DFT results

TlCo2O4 [P2/m] | r2SCAN+U | magnetic moment: 0.00 μB per atom
monoclinic NO₂RhF₆ [P2/m] | r2SCAN+rVV10 | magnetic moment: 0.00 μB per atom
monoclinic Cr₂CuBa₂F₁₄ [C2/c] | r2SCAN+U | magnetic moment: 0.00 μB per atom
monoclinic Pd₂CoLa₆ [P2₁/c] | r2SCAN meta-GGA | magnetic moment: 0.12 μB per atom
orthorhombic PdY₅Sb₂ [Pnma] | r2SCAN+rVV10 | magnetic moment: 0.15 μB per atom
orthorhombic CrCoRb₂Se₄ [Fddd] | r2SCAN+rVV10 | magnetic moment: 0.00 μB per atom
monoclinic Fe₂La₂Ge₂C [C2/m] | r2SCAN meta-GGA | magnetic moment: 0.00 μB per atom
rhombohedral FeTi₂P₃O₁₂ [R3̄c] | r2SCAN+U | magnetic moment: 0.28 μB per atom
monoclinic Mn₂VTi₆ [C2/m] | r2SCAN meta-GGA | magnetic moment: 0.00 μB per atom
orthorhombic CoZnSi₂O₆ [Pbca] | r2SCAN+U | magnetic moment: 0.00 μB per atom
monoclinic CrZnO₃ [C2/c] | r2SCAN+U | magnetic moment: 0.40 μB per atom
trigonal MoBaSbO₆ [P312] | r2SCAN+U | magnetic moment: 0.00 μB per atom
orthorhombic InNi₂Ca₆ [Immm] | r2SCAN meta-GGA | magnetic moment: 0.12 μB per atom
orthorhombic C₈H₁₆CuN₂O₅ [Pmmn] | r2SCAN+rVV10 | magnetic moment: 0.00 μB per atom
orthorhombic IrCrSc₂O₈ [Cmmm] | r2SCAN meta-GGA | magnetic moment: 0.00 μB per atom
monoclinic ordered Rb₁.₅Na₀.₅IrO₄ [C2/m] | r2SCAN meta-GGA | magnetic moment: 0.00 μB per atom